DFT (PBEsol) predicts that monoclinic H$_{2}$Cu$_{3}$O$_{2}$F$_{4}$ (P2$_{1}$/c) (remark: not the ground state) has a max. atomic spin moment m$_{s}$ of 0.699 μ_B.
hybrid DFT (HSE06) gives the (11$\bar{2}$0) surface plane of rhombohedral GaAl$_{3}$PSb$_{3}$ (R3m) (10.6 Å film) a calculated band gap of 1.2 eV.
DFT (PBEsol) gives a La-on-Ti substitution (La$_\text{Ti}$) in CsCl-type TiRu (25% La) a density of states within about 0.4 eV of the Fermi energy of 0.586 states/eV per atom.
DFT (r2SCAN) gives the neutral Rh vacancy (V$_\text{Rh}$) in orthorhombic IrRh$_{2}$CoO$_{8}$ (Cmmm) (24-atom cell) (remark: doubtful) a total spin moment per cell of 4.086 μ_B.
DFT (PBEsol) predicts that a neutral Te vacancy (3-fold site) in BiTeO4 (Cc) (24-atom cell, from the pure elements) has a ΔE$_{f}$ of 6.0 eV.
DFT (PBEsol) gives RhPtPdSn (Pmmm) a density of states within about 0.4 eV of the Fermi energy of 0.769 states/eV per atom.
hybrid DFT (HSE06) gives the (11-20) surface of Ta2AlC (R3m) (4.6 Å film) a work function φ of 3.8 eV.
DFT (PBEsol) predicts that La2C2N4ClF (Pm) (remark: doubtful: the cell and its end members may not have kept one structure) has a mixing enthalpy with respect to P21/m LaCN$_{2}$F and P21/m LaCN$_{2}$Cl of 38.41 meV per atom.